Calculated properties

Q: What does HSE06 give for a Co interstitial in cubic gallium(III) arsenide (charge state +1, 2 unpaired electrons)?
A: The separation between the cobalt atom and each of its 4 nearest gallium atoms is 2.56 Å, the Co–Ga bond-stretching force constant (4 nearest Ga neighbours) is 2.3 eV/Å², the separation between the cobalt atom and each of its 6 nearest arsenic atoms is 2.83 Å and the Co–As bond-stretching force constant (6 nearest As neighbours) is 0.9 eV/Å².